First-principles data

Calculations on one impact of a neutral 25 eV H atom on rearranged form of amorphous Si3N4 with NH2 and NH (incident along the normal, aimed at a point 0.1 Å from the highest Si atom, on a line that passes 0.60 Å from H 0.7 Å above the top and 0.66 Å from N at the top, slab at 0 K) with r2SCAN molecular dynamics (remark: one trajectory, not a mean; a learned potential made the glass) yield a largest depth attained by H along the inward normal from the uppermost host atom (negative above it) of 2.14 angstrom, a projectile–H d_min over the whole run of 0.67 angstrom, a projectile–N d_min over the whole run of 0.81 angstrom, a projectile–Si d_min over the whole run of 0.77 angstrom, a maximum recoil energy Er,max of Si slab atoms of 1.62 eV and a maximum recoil energy Er,max of N slab atoms of 0.93 eV.